DFT results

self-trapped holes (a peroxide at charge +2) in amorphous In2O3 (on atoms within a few Å of an O site at the top of the valence band, originally bonded to In at 2.06 Å, In at 2.15 Å, In at 2.17 Å) was studied in HSE06 (relaxed in HSE06) (remark: a learned potential made the glass; not checked against measurements, and a related check on crystals missed; one site in one model), where its U_eff equals -0.61 eV.
Within r2SCAN+rVV10, the band of the antisymmetric N-H stretch of weakly hydrogen-bonded NH2 bonded to Si (7 modes per cell) at the reacting site before the step N-H* + MoCl5 → N-MoCl4* + HCl on β-Si3N4(0001) with 6.0 NH2 and 6.0 NH per nm² (1.5 nm² cell) (remark: such values missed their lab check in r2SCAN+rVV10) is found to have an intensity-weighted mean harmonic frequency of 3600 cm^-1 and a ν̃_harm with H replaced by ²H of 2654 cm^-1.
Within ωB97M-V//ωB97X-D3(BJ), the gas-phase dissociative electron attachment e⁻ + Sn(OtBu)3 → Sn(OtBu)2⁻ + OtBu (remark: not checked against measurements) is found to have a reaction threshold energy from thermochemistry at 0 K of 0.78 eV.
the reaction Ru(CH3)Cp(CO)2(g) + 3 HCHO(g) → Ru(s) + 3 C2H2(g) + 5 CO(g) + 4 H2(g) was studied in rev-vdW-DF2 (remark: this method missed its lab check, putting depositions too far uphill), where its electronic reaction energy ΔE$_{r}$ equals 9.72 eV, its ΔG$_{rxn}$ (200 °C, each gas at 1 bar) equals 3.27 eV, its ΔG$_{rxn}$ (300 °C, each gas at 1 bar) equals 2.15 eV and its ΔG$_{rxn}$ (400 °C, each gas at 1 bar) equals 1.02 eV.
(ethylcyclopentadienyl)(pyrrolyl)ruthenium adsorbed on bare (001) face of TiSi$_{2}$ in the C54 structure (Strukturbericht notation) (1.57 nm² cell) was studied in transition-state theory on optB88-vdW//r2SCAN+rVV10 (remark: not checked against measurements; the adsorbed molecule has a nearly broken bond; the slab has a lower form), where its Arrhenius desorption activation energy of the intact molecule at 250 °C equals 4.25 eV, its log10 k$_{des}$ (k$_{des}$ in s⁻¹) for desorption of the intact molecule at 150 °C equals -32.0, its log10 k$_{des}$ (k$_{des}$ in s⁻¹) for desorption of the intact molecule at 250 °C equals -22.3, its log10 k$_{des}$ (k$_{des}$ in s⁻¹) for desorption of the intact molecule at 350 °C equals -15.8 and its log10 k$_{des}$ (k$_{des}$ in s⁻¹) for desorption of the intact molecule at 450 °C equals -11.1.
the gas-phase dissociation MoCp2F2 → MoCp2F + F was studied in r2SCAN-D4//ωB97X-D3(BJ) (remark: not checked against measurements), where its BDE at 0 K equals 4.13 eV.
The reaction [C4H10N]* + Ru(tmm)(CO)3 → [C4H10N]Ru(tmm)(CO)2* + CO (Ru(tmm)(CO)3 = tricarbonyl(trimethylenemethane)ruthenium) at a full inhibitor layer of butylamine (bound by BuNH2 → C4H10N* + ½ H2; 5.6 per nm²) on clean TiN(100) (1.78 nm² cell) was studied in r2SCAN+rVV10 (remark: not checked against measurements; from a constrained structure, not a true saddle; its electronic state is in doubt), where its reaction barrier from the adsorbed state equals 3.66 eV.
Within r2SCAN+rVV10, one triplet O2 molecule in organosilicate glass (SiCOH) with one methyl group to three Si (modelled as Si30C10O55H30) (at one cell's bottleneck, centred 1.77 Å from the nearest atom of the undisturbed glass, closest contact O to H 2.37 Å) (remark: the glass is a bond-switching model; the search can miss sites where the gas takes an electron or reacts) is found to have a diffusion jump length λ of 5.2 angstrom, a maximum net displacement of a glass atom in the jump over the barrier of 0.7 angstrom, a diffusion barrier of that individual hop from its less stable site, with coarser settings of 0.28 eV and an activation energy for that single hop out of the deeper well (coarser computational settings) of 0.34 eV.
Within r2SCAN+rVV10, a top Ga atom (originally bonded to 3 F and 2 O) carrying 1 acnac (the surface has 1 F fewer; acnac = 4-iminopent-2-en-2-olate) on fluorine-passivated β-Ga$_{2}$O$_{3}$(010) with 11.6 fluorine atoms per nm² (1.37 nm² cell) (remark: the surface is metastable, as it has a lower form) is found to have an atomic charge of Ga from Bader analysis of 2.05 e, a total net charge on the ligands (Bader) of -0.44 e, a Δz of the Ga atom (positive outward) of 0.01 angstrom, a shortest gallium–surface bond length of 1.84 angstrom and a remaining back-bond count of the Ga atom to the surface of 4.
TiI4 adsorbed on bare W(110) (coverage 0.88 per nm², intact) was studied in r2SCAN+rVV10 (remark: partly dissociated, with a bond stretched by over 18%; at best metastable, as a reacted form is lower in r2SCAN+rVV10), where its deformation energy of the surface equals 0.26 eV, its ΔE$_{def}$ of the adsorbate equals 3.62 eV, its adsorbate-surface interaction energy E$_{int}$ at the adsorbed geometry equals -9.92 eV, its nonlocal dispersion component of E$_{ads}$ equals -1.24 eV, its adsorption ΔZPE equals 0.01 eV and its top harmonic vibrational wavenumber of the adsorbate equals 283 cm^-1.
isolated Ag atom on free-standing monolayer 1H-MoS$_{2}$ with one ring bounded by three vacant S columns (where it lands, in a periodic sheet of 75 atoms) was studied in r2SCAN+rVV10, where its energy of the highest occupied state referenced to the atom-side vacuum level equals -5.56 eV and its E$_{LUMO}$ vs. vacuum level on the side with the atom equals -5.16 eV.
Within LDA on r2SCAN+rVV10 geometries, a freestanding (011)-oriented Hf$_{0.5}$Zr$_{0.5}$O$_{2}$ thin film 8 cation layers thick, cut from the ferroelectric orthorhombic Pca2_1 phase (polar axis c, Hf and Zr in alternate planes, with 2 × (F⁻ added on the positive face and O replaced by F on the negative face) per 37 Å² cell, faces named by its polarization as cut) (remark: not checked against measurements; the film left that phase as it relaxed, and what it became depends on the search) is found to have a surface excess energy per unit area, averaged over the top and bottom surfaces and referenced to the crystal and free HF and H$_{2}$O at 0 K of 0.680 J/m², an E$_{rel}$ w.r.t. bulk monoclinic P21/c, HF(g) and H$_{2}$O(g) at 0 K of 242.0 meV per cation and an E$_{vac}$ at the face with positive polarisation charge referenced to E$_{vac}$ at the face with negative polarisation charge of 0.00 eV.
Within r2SCAN molecular dynamics, one impact of a neutral 14.3 eV Xe atom on clean Pt(111) surface (incident at 45° from the normal, on a line that passes 0.44 Å from Pt at the top and 1.89 Å from Pt at the top, slab at 0 K, depths below the host's highest atom, negative above it) (remark: one trajectory, not a mean) is found to have an instantaneous penetration depth of the projectile at 1.3 fs of -4.19 angstrom, an instantaneous penetration depth of the projectile at 16.5 fs of -3.69 angstrom, an instantaneous penetration depth of the projectile at 30.6 fs of -3.23 angstrom, an instantaneous penetration depth of the projectile at 44.8 fs of -2.77 angstrom, an instantaneous penetration depth of the projectile at 59.1 fs of -2.32 angstrom and an instantaneous penetration depth of the projectile at 74 fs of -1.90 angstrom.
the gas-phase dissociation MoCl3(OEt) → MoCl3 + OEt was studied in r2SCAN-D4//ωB97X-D3(BJ) (remark: not checked against measurements; a structure keeps a stray imaginary mode), where its BDE at 0 K equals 3.35 eV.
the reaction Al(N(CH3)2)3* → Al(N(CH3)2)2* + N(CH3)2* on Al-terminated θ-CuAl2(001) was studied in rev-vdW-DF2, where its Al–N distance in the transition state, breaking bond equals 3.19 angstrom, its absolute value of the transition-state imaginary frequency, frozen slab equals 77 cm^-1, its Q$_{ads}$^TS (Bader, net) equals -1.35 e and its zero-point energy correction to the forward activation energy equals -0.05 eV.
Within r2SCAN, an O atom (bonded to 1 In and 2 Ga; 3.20 Å from the defect) at an O vacancy (charge 0; the missing O was bonded to 1 In and 2 Ga; nearest metals Ga at 1.6 Å, In at 2.2 Å, Ga at 3.1 Å, Ga at 3.7 Å and In at 3.8 Å) in amorphous InGaO_x (In/Ga = 1/1) (remark: such values missed their lab check; a learned potential made the glass) is found to have a C_Q (e²qQ/h) of ¹⁷O of -5.45 MHz and a quadrupolar asymmetry parameter η$_{Q}$ of 0.86.